Computed values

1. substitutional As on one Al site 5.7 Å below the Al-terminated NiAl(100) surface: rev-vdW-DF2 (remark: run without spin, though it may be magnetic) height of As above the clean surface's top atoms -5.72 Å, displacement of As from the lattice site 0.01 Å, distance from As to the nearest Ni 2.46 Å, distance from As to the nearest Al 2.88 Å, Bader charge of As -0.33 e, largest displacement of a host atom 0.07 Å
2. single As-for-Ti substitution 5.1 Å under the mixed Si–Ti termination of TiSi(210), b shortest, a longest axis (b < c < a): rev-vdW-DF2 height of As above the clean surface's top atoms -5.42 Å, displacement of As from the lattice site 0.57 Å, distance from As to the nearest Si 2.32 Å, distance from As to the nearest Ti 2.76 Å, Bader charge of As -0.55 e, largest displacement of a host atom 0.27 Å
3. As-doped Ru(10-11) (one substitutional dopant, site 0.3 Å below the surface): rev-vdW-DF2 height of As above the clean surface's top atoms -0.10 Å, displacement of As from the lattice site 0.19 Å, distance from As to the nearest Ru 2.65 Å, Bader charge of As -0.14 e, largest displacement of a host atom 0.06 Å